DFT results

PET-MAD-S 1.6 (machine-learned potential) gives PtPdGe (space group Amm2) an E_form of -0.47 eV per atom. MACE-MPA-0 (machine-learned potential) predicts that zinc-blende beryllium monosulfide (space group F-43m) (-1.5% uniaxial strain along [001]) has an atomic volume of 14.3 Å3/atom. PBEsol gives PbGeSi2O8 (space group C2/m) a crystallographic density D_x of 6.662 g/cc, an average nearest-neighbor distance of 1.834 Å, a lattice parameter along the a axis of 8.805 Å, a unit-cell parameter b of 5.864 Å, a c-axis lattice parameter of 4.482 Å and an interaxial angle β in the conventional cell of 91.85 deg. MS2 predicts that Tl9ScLu2 (space group P-3m1) (remark: doubtful: it includes the strain energy of another functional's geometry) has an E_form of -0.19 eV per atom. PBE predicts that thiospinel CuTi2S4 (space group Fd-3m) (+1% biaxial strain in the (001) plane) has an E_strained − E_unstrained of 1.364 meV/atom and an average in-plane stress (σ_xx + σ_yy)/2 (tensile > 0) of 1.260 GPa. PBE predicts that RuCePO (space group P4/nmm) has a maximum site-projected spin moment of 1.016 μB. optB86b-vdW gives Ni2CoFe (space group Pmm2) (-0.5% uniaxial strain along [001]) an atomic volume of 10.8 Å3/atom. PBE gives AgCu3Br4 (space group P-43m) (-2% biaxial strain in the (001) plane) a calculated E_g^dir of 0.383 eV.